Calculated properties

DFT (r2SCAN) run on α-quartz silica (P3_221, No. 154), H at an interstitial site paired with a vacancy on the O sublattice, charge +1, C1 symmetry, local vibrational mode: the highest of 2 found about its light atoms, mainly a stretch of Si-H (remark: further local modes may be missing) finished: H→D isotope shift of the defect's harmonic vibrational frequency = -648.4 1/cm, ν(H)/ν(D) (harmonic, H → D at the defect) = 1.390, harmonic frequency shift on substituting ³⁰Si for ²⁸Si at a neighboring site 1.47 Å from the defect H atom = -2.5 1/cm
DFT (r2SCAN) run on c-silicon, N at an interstitial site paired with substitutional C, charge +1, Cs symmetry, local vibrational mode: the highest of 5, mainly a stretch of Si-N finished: harmonic ¹⁴N → ¹⁵N isotope shift for the defect N atom = -20.3 1/cm, harmonic frequency shift on substituting ³⁰Si for ²⁸Si at a neighboring site 1.69 Å from the defect N atom = -8.8 1/cm
DFT (r2SCAN) run on β-silicon nitride, H at an interstitial site paired with a B atom occupying a Si lattice site, charge 0, C1 symmetry, local vibrational mode: the 3rd highest of 4, mainly a stretch of N-B (remark: may lie within the host's longitudinal optical band) finished: ¹¹B→¹⁰B isotope shift of the harmonic frequency for the defect's B atom = 23.6 1/cm, isotopic shift in harmonic frequency on replacing ¹⁴N with ¹⁵N at a site 1.47 Å from the defect's B = -8.3 1/cm
DFT (r2SCAN) run on 4H-silicon carbide, F at an interstitial site paired with a B atom occupying a C lattice site, 4H polytype, charge 0, Cs symmetry, local vibrational mode: the highest of 2, shared by the defect's B and F (remark: may lie within the host's longitudinal optical band) finished: ¹¹B→¹⁰B isotope shift of the harmonic frequency for the defect's B atom = 20.3 1/cm
DFT (r2SCAN) run on monoclinic hafnium oxide (P2_1/c, No. 14), vacancy on the Hf sublattice paired with a Si atom occupying a Hf lattice site, charge -4, C1 symmetry, local vibrational mode: the 2nd highest of 3, mainly a stretch of O-Si (remark: its lab check passed, but had no case like this) finished: ²⁸Si→³⁰Si isotope shift of the harmonic frequency for the defect's Si atom = -5.6 1/cm
DFT (r2SCAN) run on HZO (HfZrO4) (Pc, No. 7), H at an interstitial site paired with an Y atom occupying a Hf lattice site, polar orthorhombic phase, Hf and Zr in alternate (001) planes, charge -2, C1 symmetry, local vibrational mode: the highest of 3 finished: H→D isotope shift of the defect's harmonic vibrational frequency = -423.1 1/cm, ν(H)/ν(D) (harmonic, H → D at the defect) = 1.397
DFT (r2SCAN) run on IGZO (InGaZnO4) (P2/m, No. 10), Si atom occupying a Ga lattice site paired with a N atom occupying an O lattice site, Ga and Zn ordered in rows, charge +1, C1 symmetry, local vibrational mode: the highest of 4, mainly a stretch of O-Si (remark: its lab check passed, but had no case like this) finished: ²⁸Si→³⁰Si isotope shift of the harmonic frequency for the defect's Si atom = -12.1 1/cm, harmonic isotopic shift on replacing ¹⁶O with ¹⁸O at a site 1.64 Å from the defect's Si = -21.9 1/cm
DFT (r2SCAN) run on α-alumina, H at an interstitial site paired with a Ga atom occupying an Al lattice site, charge -1, C3 symmetry, local vibrational mode: the highest of 2, mainly a stretch of Ga-H (remark: rough, as the stretch pulls hard on its neighbours) finished: H→D isotope shift of the defect's harmonic vibrational frequency = -626.8 1/cm, ν(H)/ν(D) (harmonic, H → D at the defect) = 1.399